{"compound": "ZrFe4Si2", "space_group": "P42/mnm", "system": "(100) surface, 10.3 Å film", "method": "HSE06", "remark": "doubtful: it includes the strain energy of another functional's geometry", "surface energy per unit area [J m⁻²]": 2.23}
{"compound": "BrF3RbSb", "space_group": "P-1", "system": "(010) slab, 20.4 Å thick layer", "method": "r2SCAN", "surface energy per unit area [J m⁻²]": 0.15}
{"compound": "CuSe2", "space_group": "P63/mmc", "system": "(0001) slab, 9.7 Å thick layer", "method": "PBEsol", "surface energy per unit area [J m⁻²]": 0.61}
{"compound": "KPZn", "space_group": "P63/mmc", "system": "(11-20) slab, 4.0 Å thick layer", "method": "HSE06", "surface energy per unit area [J m⁻²]": 0.45}
{"compound": "IrLiSbSc", "space_group": "F-43m", "system": "(110) slab, 9.0 Å thick layer", "method": "r²SCAN+D3(BJ)-ATM", "surface energy per unit area [J m⁻²]": 1.37}
{"compound": "ordered Sc0.2In0.8N", "space_group": "I4/m", "system": "(100) slab, 3.6 Å thick layer", "method": "r2SCAN", "surface energy per unit area [J m⁻²]": 1.33}
{"compound": "Au5In2", "space_group": "C2/c", "system": "(001) slab, 3.8 Å thick layer", "method": "SevenNet-0 (machine-learned potential)", "surface energy per unit area [J m⁻²]": 0.47}
{"compound": "K2BF6", "space_group": "Cm", "system": "(010) surface, 5.2 Å film", "method": "r2SCAN", "surface energy per unit area [J m⁻²]": 0.13}
{"compound": "Cr3W", "space_group": "Fm-3m", "system": "(110) slab, 8.2 Å thick layer", "method": "r2SCAN", "surface energy per unit area [J m⁻²]": 3.49}
{"compound": "Ga2In3Mg4", "space_group": "C2/m", "system": "(110) slab, 8.0 Å thick layer", "method": "vdW-DF-C09", "remark": "doubtful: it includes the strain energy of another functional's geometry", "surface energy per unit area [J m⁻²]": 0.81}
{"compound": "MoNb2", "space_group": "I4/mmm", "system": "(001) slab, 19.4 Å thick layer", "method": "r²SCAN+rVV10", "remark": "doubtful: it includes the strain energy of another functional's geometry", "surface energy per unit area [J m⁻²]": 2.94}
{"compound": "U2Ir2Sn", "space_group": "P4/mbm", "system": "(100) surface, 7.6 Å film", "method": "PBEsol", "surface energy per unit area [J m⁻²]": 1.94}